[HSE06+D3] Cl2Ti in Fmm2, sheet, 3 layers: cleavage energy = 0.25 J m⁻²
[HSE06] TiNbNi2Zn2 in P-3m1, (10-10) surface, 14.7 Å film: theoretical E_g = 0.00 eV
[r²SCAN] GeIrLa in P63/mmc, neutral Ir on the Ge site (Ir_Ge), 24-atom cell: density of states within about 0.4 eV of the Fermi energy = 0.712 states/eV per atom
[PBEsol] GeTh2, (101) film, about 12 Å thick, with Ga for the outermost Ge: ⟨d_NN⟩ = 3.032 Å, thickness d from the bottommost to the topmost atom = 9.730 Å, shortest interatomic distance between a substituted site and the remainder of the film = 2.933 Å
[HSE12s] CuIrS2 in R-3m, (11-20) surface plane, 14.3 Å film: ionization potential (IP) = 5.85 eV
[r²SCAN] Cl6Cu2Mo in R3, sheet, 1 layer: net magnetization = 0.22 μB per atom
[r²SCAN] MgO5Si2 in Cmcm: electron band mass = 0.45 m_0
[PBEsol] C2FeY2 in C2/m, (001) surface plane, 16.9 Å film: net magnetization = 0.20 μB per atom
[r²SCAN] CaCoGa4 in P21/m, Ni substituting for Co, 1 in 4: ΔE_sub = -0.74 eV
[LDA] vacancy-ordered double perovskite Cl6Rb2Zr, (111) surface plane, 11.7 Å film (remark: doubtful: it includes the strain energy of another functional's geometry): specific surface energy = 0.15 J m⁻²
[r²SCAN] Ta4NbCN4 in P3m1: cell parameter a = 2.960 Å, lattice constant c = 14.39 Å
[PBEsol] AlMn in P4/mmm, Sb-for-Al substitution (Sb_Al), 1 in 16 (remark: doubtful): total spin magnetic moment of the cell = 35.95 μB